{"compound": "Pca2₁ ZrO2 with Gd on 6.25% and Ta on 6.25% of the cation sites", "system": "stress-free, one quasi-random Zr28Gd2Ta2O64 cell, uniform polarization reversal with the polar and spacer layers swapping roles", "method": "PBEsol", "remark": "the same calculation in r2SCAN+rVV10 missed its lab check; real films switch at far lower fields", "intrinsic coercive field from the maximum slope of the switching path, forward [MV/cm]": 8.9, "backward-switching intrinsic Ec, from the steepest gradient of the energy–polarization path [MV/cm]": 10.3}
{"compound": "single interstitial Re atom in a-Ta36Si14N50", "system": "relaxed from the largest voids, mean over sites", "method": "r²SCAN", "remark": "not checked against measurements; a learned potential made the glass; the glass settled further at some sites", "formation energy in the Re-rich limit (bulk Re reference) [eV]": 0.95}
{"compound": "gas-phase dissociative ionization e⁻ + InMe(nBu) → InMe + nBu⁺ (rearranged) + 2 e⁻", "method": "ωB97M-V//ωB97X-D3(BJ)", "remark": "not checked against measurements", "thermodynamic energy threshold E_thr at 0 K [eV]": 7.88}
{"compound": "amorphous Si36N22C28H54 (SiCN:H, [H] = 39 at.%)", "system": "reaction Si-H + CH3OH → Si-OCH3 + H2 of one molecule with one Si-H bond, at one 1.5 Å bond picked as typical, with the attacked Si bonded to 1 H, 1 N and 2 C, and the leaving H to 1 Si", "method": "transition-state theory on r2SCAN+rVV10", "remark": "not checked against measurements; the glass is a bond-switching model; no tunnelling or back reaction", "common logarithm of the preexponential factor A in s⁻¹ (T = 25 °C, zero-point contribution included)": 12.5, "log10 of the reaction rate constant k in s⁻¹ at 400 °C, starting from the molecular precursor state beside the bond": -3.4, "log10 of the number of reactions per bond per second at 400 °C when equilibrated with the gas at 1 bar": -6.3, "common logarithm of the preexponential factor A in s⁻¹ (T = 400 °C, zero-point contribution included)": 11.6, "log10 of the reaction rate constant k in s⁻¹ at 900 °C, starting from the molecular precursor state beside the bond": 2.7, "log10 of the number of reactions per bond per second at 900 °C when equilibrated with the gas at 1 bar": -1.6}
{"compound": "Ru(0001) slab with an ordered (2×2) overlayer of O adatoms in threefold hcp positions (¼ monolayer)", "system": "C atom (in C3H9AlN; bonded to 3 H and N; one of 3 alike) of reacted AlH3(NMe3) (split into C3H11AlN (on O and Ru) and H (on Ru)), coverage 0.99 per nm²", "method": "r2SCAN+rVV10", "remark": "other products may be lower", "C–H bond length [Å]": 1.09, "C–N bond length [Å]": 1.48, "height along the surface normal, measured from the adsorbate-free slab's topmost heavy atom [Å]": 3.3}
{"compound": "bare W(110)", "system": "reaction C6H13S* + H2O → HexSH + OH* at a full inhibitor layer of hexanethiol (bound by HexSH → C6H13S* + ½ H2; 6.1 per nm²), 1.48 nm² cell, gas at 10 Pa", "method": "transition-state theory on optB88-vdW//r2SCAN+rVV10", "remark": "r2SCAN+rVV10 missed its lab check on layers' densities and losses; a higher saddle may lie on the way; an unconfirmed saddle; includes a rearrangement of the surface; the loss may only thin the layer; the reference surface relaxed to a lower form; the saddle may be that of another motion; with estimated vibrations", "log10 of the net turnover frequency in s⁻¹ at 150 °C, neglecting competing reactions": -19.4, "log10 of the net turnover frequency in s⁻¹ at 250 °C, neglecting competing reactions": -14.2, "log10 of the net turnover frequency in s⁻¹ at 350 °C, neglecting competing reactions": -10.7, "log10 of the net turnover frequency in s⁻¹ at 450 °C, neglecting competing reactions": -8.2}
{"compound": "dissociative electron attachment to gas-phase SnS yielding S⁻ and Sn", "method": "r2SCAN-D4//ωB97X-D3(BJ)", "remark": "not checked against measurements; an atom's spin-orbit lowering may be too small", "thermodynamic energy threshold E_thr at 0 K [eV]": 2.79}
{"compound": "GeSi3", "space_group": "P-4m2", "system": "interstitial Mn, an ordered alloy, in the growth that favours it most, with chemical potentials relative to the elements of -0.83 eV for Mn", "method": "r2SCAN with HSE06 band edges", "remark": "a lower state may be missing; not checked against measurements", "E_f(q = +2, EF = E_VBM) [eV]": 1.60, "E_f(q = +1, EF = E_VBM) [eV]": 1.86, "E_f(q = 0, EF = E_VBM) [eV]": 2.60, "defect formation energy with EF halfway between the VBM and CBM [eV]": 2.32}
{"compound": "tricarbonyl(1,3-cyclohexadiene)ruthenium adsorbed on hydroxylated α-Al2O3(0001), with 15.3 bridging OH per nm²", "system": "coverage 0.73 per nm², intact", "method": "r2SCAN+rVV10", "shortest nonbonded Ru···H distance between adsorbate Ru and surface H [Å]": 2.98, "largest change in d(Ru–C) from the free to the adsorbed molecule [Å]": 0.019}
{"compound": "amorphous Ga-Zn oxide (Ga:Zn = 2:1)", "system": "Ga atom (bonded to 4 O; 3.99 Å from the defect) at interstitial H (charge -1; as H on metal; nearest metals Ga at 1.6 Å, Ga at 1.9 Å, Ga at 2.6 Å, Zn at 2.7 Å and Zn at 3.2 Å)", "method": "LAK on r2SCAN geometries", "remark": "such values missed their lab check; a learned potential made the glass; usually not the lowest form at this charge", "C_Q (e²qQ/h) of ⁷¹Ga [MHz]": -13.9}
{"compound": "gaseous GeH3(OH)", "method": "PBE0-D3(BJ)", "electric dipole moment [D]": 1.49, "E_HOMO [eV]": -8.44, "calculated energy difference between the LUMO and the HOMO [eV]": 7.97, "E_ZPE [kJ/mol]": 96.1, "standard entropy S° at 298 K [J/(mol K)]": 272, "harmonic wavenumber of the strongest infrared band [cm^-1]": 2136}
{"compound": "SiO2 on Si(001) (model 3)", "system": "regular Si-Si bond with added H (charge -1; 0.5 Å into the Si from the interface; nearest its centre are Si at 0.7 Å, O at 1.2 Å and O at 1.9 Å) in a stack", "method": "PBEsol on HSE06 geometries", "remark": "atoms' shifts narrowly missed their lab check; one small model of the interface; the passivant doesn't stay bonded at the defect; the named bond stays whole, and another breaks", "initial-state Si 2p core-level shift (CLS) in binding energy due to the defect for a single atom at 4.5 Å from its centre (higher in value of 2 inequivalent sites there) [eV]": -0.18, "defect-induced O 1s core-level binding-energy shift without final-state effects, for an individual atom 5.1 Å from the defect centre [eV]": -0.48, "defect-induced O 1s core-level binding-energy shift without final-state effects, for an individual atom 5.3 Å from the defect centre [eV]": -0.40, "defect-induced O 1s core-level binding-energy shift without final-state effects, for an individual atom 5.4 Å from the defect centre [eV]": -0.80, "defect-induced Si 2p core-level binding-energy shift without final-state effects, for an individual atom 6.0 Å from the defect centre [eV]": -0.26, "defect-induced O 1s core-level binding-energy shift without final-state effects, for an individual atom 6.2 Å from the defect centre [eV]": -0.17}
{"compound": "amorphous In-Ga-Zn oxide (In:Ga:Zn = 1:3:2)", "system": "Ga atom (bonded to 5 O; 3.51 Å from the defect) at interstitial H (charge -1; as H on metal; nearest metals In at 1.8 Å, Ga at 2.7 Å, Ga at 2.7 Å, Zn at 2.8 Å and Zn at 2.9 Å)", "method": "HSE06 on r2SCAN geometries", "remark": "such values missed their lab check; a learned potential made the glass; usually not the lowest form at this charge", "C_Q (e²qQ/h) of ⁷¹Ga [MHz]": -15.9}
{"compound": "O dangling bond (backed by one Si) near the interface of SiO2 on Si0.75Ge0.25(110) strained to Si", "system": "5.8 Å into the amorphous SiO2 from interface 1, Fermi level at the VBM of Si0.75Ge0.25, against H2 molecules", "method": "r²SCAN", "remark": "one site in one model; not checked against measurements", "formation energy of the charge state -1 defect from the hydrogen-passivated site [eV]": 2.16}
{"compound": "amorphous 1:2:1 indium-gallium-zinc oxide", "system": "O atom (bonded to 3 Ga; 2.96 Å from the defect) at interstitial H (charge -1; as a hydroxyl; nearest metals Ga at 2.4 Å, In at 2.5 Å, Ga at 3.0 Å, In at 3.3 Å and Ga at 3.3 Å)", "method": "r²SCAN", "remark": "not checked against measurements; a learned potential made the glass; metals trap two of the electrons, and in HSE06 such forms are almost never as stable as charge +1; includes a lasting rearrangement of the glass; without the cell's charged background, about 0.2 eV higher per unit of positive charge; with the core hole its sign may differ", "initial-state O 1s binding energy relative to the average for oxygen in the defect-free film [eV]": -0.20, "initial-state O 1s core-level binding energy shift relative to the same atom in the defect-free structure [eV]": 0.02}
{"compound": "wurtzite Al0.83Sc0.17N with 4.17% La on the cation sublattice", "system": "stress-free, one quasi-random Al38Sc8La2N48 cell", "method": "HSE06", "remark": "this method missed its lab check", "calculated band gap (counting any defect levels) [eV]": 4.43}